| Crystal | Space group | Theory | Result |
|---|---|---|---|
| RhPdZnIn | Pmmm | r2SCAN meta-GGA | optical absorption per unit volume of a small spherical particle in water between 400 and 700 nm 20 μm²/μm³; optical absorption per unit volume of a small spherical particle in water between 700 and 1350 nm 6.3 μm²/μm³ |
| VCo3Ni12 | P4/mmm | r2SCAN meta-GGA | vanadium 3d density of states at the Fermi energy per eV per vanadium atom 0.84; cobalt 3d density of states at the Fermi energy per eV per cobalt atom 1.46; nickel 3d density of states at the Fermi energy per eV per nickel atom 1.00 |
| LiTlPb2Cl6 | R3 | r2SCAN with spin–orbit coupling | spin-splitting energy ΔE (VB) 4 meV; coefficient α of the SOC-induced valence-band spin splitting 0.14 eV Å; CB spin splitting 290 meV; spin-splitting strength α in the conduction band 1.1 eV Å |
| Al₃IrSi₂Zr₃ | P-62m | r2SCAN meta-GGA | Re εr at 633 nm wavelength 4.4; imaginary part of the dielectric function at 633 nm 28 |
| Ba₂Pd₅Sn₃ | Ibam | r2SCAN meta-GGA | plasma frequency 2.72 eV; root-mean-square Fermi velocity 3.49 ×10⁵ m/s; ρλ 26.9 ×10⁻¹⁶ Ω m²; lowest plasma frequency ωp 2.55 eV; ωp,max 2.93 eV; resistivity × MFP along the best axis 23.6 ×10⁻¹⁶ Ω m² |
| CsNpO₈P₂ | P-3 | r2SCAN+U | volume per atom 17.6 Å3/atom |
| CdO₆Pb₂U | P2₁/c | r2SCAN shifted to the HSE06 gap | refractive index extrapolated to infinite wavelength 2.27; optical dielectric constant 5.17; refractive index at 589 nm 2.36; Δn(λ → ∞) 0.073; birefringence (λ = 589 nm) 0.080; reciprocal dispersive power 20 |
| Ca₂Li₃MoO₆ | C2/m | r2SCAN+U | ΔHf -2.52 eV atom⁻¹ |
| C₁₅H₁₃ClN₂O | P2₁ | HSE06 hybrid DFT | theoretical electronic band gap 4.22 eV |
| CuMn₂Pt | I-4m2 | r2SCAN meta-GGA | minimum manganese–copper bond distance d_min 2.65 Å; minimum manganese–platinum bond distance d_min 2.65 Å |
| BiK₂MoO₈P | Ibca | r2SCAN meta-GGA | bulk elastic modulus 53 GPa |
| F₁₂Sn₅ | P2₁/c | r2SCAN meta-GGA | minimum tin–fluorine bond distance d_min 1.94 Å |
| La₆PtSn₂ | P-62m | r2SCAN meta-GGA | La 5d PDOS per atom integrated over occupied states 2.2; lanthanum 5d band centre (filled states only, Fermi level at zero) -1.44 eV; La 4f PDOS per atom integrated over occupied states 0.1; lanthanum 4f band centre (filled states only, Fermi level at zero) -1.20 eV; Pt 5d PDOS per atom integrated over occupied states 8.8; platinum 5d band centre (filled states only, Fermi level at zero) -3.48 eV |
| AgIn₄MgSe₈ | R3m | r2SCAN+rVV10 | average Bader volume of Ag 23.2 Å³; average Bader volume of Mg 6.0 Å³; average Bader volume of In 18.0 Å³; average Bader volume of Se 32.1 Å³ |
| Co₄SnTi | F-43m | r2SCAN with spin–orbit coupling | orbital magnetic moment of titanium with spins along the a axis -0.022 μB; orbital magnetic moment of cobalt with spins along the a axis 0.079 μB |
| As₂FrO₈Ta | C2/m | r2SCAN with spin–orbit coupling | spin-splitting energy ΔE (VB) 0.00 meV; coefficient α of the SOC-induced valence-band spin splitting 0.00 eV Å; CB spin splitting 0.00 meV; spin-splitting strength α in the conduction band 0.00 eV Å |
| CaPu₂Rb₃S₆ | C2/m | r2SCAN+rVV10 | magnetic moment 0.75 μB/atom |
| GeInN₂Zr₄ | P-6m2 | r2SCAN meta-GGA | resistivity–mean free path product along the worst axis 31.2 ×10⁻¹⁶ Ω m² |
| Br₆HW | P-1 | r2SCAN+U+rVV10 | effective mass mn* for electrons 13° away from [110] 1.6 m_e; effective mass of electrons at an angle of 18° to the crystallographic c axis 2.9 m_e; effective mass mn* for electrons 13° away from [1−11] 5.8 m_e |
| AlRh₂Sc | P4/mmm | r2SCAN meta-GGA | DOS at the Fermi level 0.14 per eV per atom |
| Ag₃In₄La₂Mg | P-4m2 | r2SCAN meta-GGA | interband imaginary permittivity ε″ at 0.5 eV 53; interband imaginary permittivity ε″ at 0.75 eV 37; interband imaginary permittivity ε″ at 1 eV 24; interband imaginary permittivity ε″ at 1.25 eV 18; interband imaginary permittivity ε″ at 1.5 eV 20; interband imaginary permittivity ε″ at 2 eV 13 |
| Co₂Sn₂Th | P4/nmm | r2SCAN meta-GGA | Vzz(Th) 10.4 ×10²¹ V/m²; asymmetry parameter η of the Th EFG tensor 0.21; Th quadrupolar coupling magnitude 779 MHz; highest zero-field quadrupole resonance frequency of the Th nuclei 232 MHz |
| CaZn2 | P63/mmc | r2SCAN meta-GGA | volume per atom 19.5 Å3/atom |
| Al₂Co₂FeIrTi₂ | P-4m2 | r2SCAN meta-GGA | magnetic moment 0.04 μB/atom |
| Nb4AlSiC2 | P-6m2 | r2SCAN meta-GGA | ΔHf -0.60 eV atom⁻¹ |
| Ca₃Cu₃Zn | C2/m | r2SCAN meta-GGA | mean Bader charge on calcium atoms 1.31 e; mean Bader charge on copper atoms -1.14 e; mean Bader charge on zinc atoms -0.51 e |
| Y6Te3Se2S | C2/m | HSE06 hybrid DFT | theoretical Eg^SOC 0.00 eV |
| F₈Sn₂W | C2/m | r2SCAN+U+rVV10 | volume per atom 16.5 Å3/atom |
| Al₅Cu₅Sr₂ | Pmmm | r2SCAN meta-GGA | DOS at the Fermi level 0.39 per eV per atom |
| CoMg₆NiO₈ | P4/mmm | r2SCAN+U | electron effective mass m* 42.00 m_e |
| Cr₃MnW₂ | R-3m | r2SCAN meta-GGA | magnetic moment 0.00 μB/atom |
| Al₃Ga₂Ti₃ | Pmmm | r2SCAN meta-GGA | theoretical electronic band gap 0.00 eV |